Compound	Symmetry	Theory	Remark	Highest zone-center phonon [cm-1]
YLuAsSb	R3m	MACE-MPA-0 (machine-learned potential)	without LO-TO splitting	171